Simulation summary

| Compound | Symmetry | System | Theory | Remark | Result |
|---|---|---|---|---|---|
| tetragonal SrTiO3 | I4/mcm | Cu on Ti's site, charge -2, spin 1/2, about C1 symmetry, nucleus: Cu with 6 O at 1.98 to 2.11 Å, part of the defect and with the most spin | r2SCAN on HSE06 geometries | not checked against measurements; some of the distortion may be the host's own | ⁶³Cu quadrupole coupling constant C_Q -128 MHz |
| Sc₂Ni₂In | No. 127 | r2SCAN-optimized geometry | LAK | - | areal ballistic conductance for transport normal to the (001) plane 0.526 ×10¹⁵ S/m²; areal ballistic conductance for transport normal to the (100) plane 0.287 ×10¹⁵ S/m²; areal ballistic conductance for transport normal to the (110) plane 0.278 ×10¹⁵ S/m²; areal ballistic conductance for transport normal to the (101) plane 0.523 ×10¹⁵ S/m²; areal ballistic conductance for transport normal to the (111) plane 0.506 ×10¹⁵ S/m² |
| Ta | Im-3m | interstitial C | r2SCAN + defect scattering theory | - | residual resistivity per atomic percent in the dilute limit 5.18 μΩ cm per at.% |
| reaction Ir(MeCp)(chd)* + O* → Ir(chd)* + cyclo[C(CH3)(O)CHCHCHCH]* on Ir(211) | - | chd: 1,3-cyclohexadiene | harmonic transition-state theory on RPBE//rev-vdW-DF2 | the saddle is only one stage's, and another may be higher; a much lower path may exist; DFT didn't follow the whole path | log10(k_f/s⁻¹) at 200 °C, per site at unit coverages -22.3; log10(k_f/s⁻¹) at 300 °C, per site at unit coverages -16.0; log10(k_f/s⁻¹) at 400 °C, per site at unit coverages -11.6; log10 of the reverse rate constant in s⁻¹ at 300 °C, per site at unit coverages -21.0 |
| amorphous HfO2 with 6.7 OH per nm² | - | (cyclopentadienyl)tris(dimethylamido)hafnium adsorbed on a full inhibitor layer of ethanethiol (bound by EtSH + OH* → C2H5S* + H2O; 3.3 per nm²), 1.19 nm² cell | rev-vdW-DF2//r2SCAN+rVV10 | not checked against measurements; one patch of a glass that a learned potential made | molecular adsorption energy (negative if bound) -0.78 eV |
| rhombohedral LaAlO3 | R-3c | vacancy of O next to interstitial H, charge +1, C2 symmetry, local vibrational mode: the highest of 3 | PBEsol at r2SCAN's lattice | the H fills the vacancy; rough, as the stretch pulls hard on its neighbours | vibrational wavenumber in the harmonic approximation using a cell with 80 sites and a single k point 1146 cm⁻¹ |
| gas-phase reaction SiMe2(OMe)2 → SiMe(OMe)2 + Me | - | - | PBE0-D3(BJ) | - | Si-C bond length to the leaving ligand in the reactant 1.856 angstrom; summed Wiberg-Mayer bond order to the departing ligand 0.85; relaxed stretching force constant of the bond being broken 302 N/m; net Bader charge on the leaving group in the reactant -0.70 e; vertical electronic dissociation energy (unrelaxed fragments) 440 kJ mol⁻¹ |
| InGaZnO₄ (amorphous) | - | O vacancy (charge +1; the missing O was bonded to 1 In, 2 Ga and 1 Zn; nearest metals Ga at 1.8 Å, Zn at 2.1 Å, In at 2.3 Å, Ga at 2.3 Å and Ga at 3.4 Å) | LAK on r2SCAN geometries | not checked against measurements; a learned potential made the glass; it may ionize in a larger cell; this form is never the stable one in HSE06 | standard deviation σ of the entire In, Ga and H hyperfine pattern in ESR 81.6 mT; standard deviation of the full EPR spectrum due to In, Ga and H hyperfine splittings excluding the largest-contributing nucleus 45.5 mT; participation ratio P of the spin distribution (~170-atom cell, whole cell = 1) 0.056 |
| pentatitanium trisilicide (Ti₅Si₃) | No. 193 | oxygen trapped by the silicon vacancy, oxygen absorbed from gaseous O₂ at a site bordered by 3 Ti, counting the cost of creating the vacancy by moving one Si to its elemental phase | PBEsol on rescaled r2SCAN geometries | not checked against measurements; a site further from the vacancy may bind it more | solution energy without ZPE correction -0.71 eV; solution energy with zero-point vibrational energy (ZPVE) evaluated at the r2SCAN level -0.70 eV |
| Be and Zr co-doped wurtzite AlN (8.33% and 8.33% of cation sites, respectively) | - | zero pressure, one Al₄₀Be₄Zr₄N₄₈ SQS | DFT (PBEsol) | - | static dielectric tensor component ε_11 = ε_22 at constant strain (3 ∥ c) 9.53; ε_∥(0) for E ∥ c at fixed strain 13.65 |
| amorphous phase of Zn₂SiO₄ | - | reaction Si-O + H2O → Si-OH + H-O of one molecule with one Si-O bond, at one 1.62 Å bond chosen for a low-energy saddle point, where the Si under attack has 4 O neighbours and the leaving O has 1 Si and 2 Zn, its other bonds lying at 95° and 142° to this one | PBE0-D3(BJ) on r2SCAN+rVV10 geometries | not checked against measurements; a learned potential made the glass; other bonds change too; the search is unsure in glasses with a metal; includes a lasting rearrangement of the glass | initial-state energy (molecule next to the bond) referenced to the free gas and the bare glass -0.92 eV |
| a Si dangling bond (backed by three Si) near the interface of SiO2 on Si0.75Ge0.25(001) strained to Si | - | 0.8 Å into the Si0.75Ge0.25 from interface 2, total charge 0, reaction: Si• + HF → Si-F + H | HISS | one path at one site in one model; the released atom ends up bonded, not free; the products have a lower arrangement; not checked against measurements | final-state energy relative to the isolated neutral dangling bond and gas-phase HF -0.31 eV |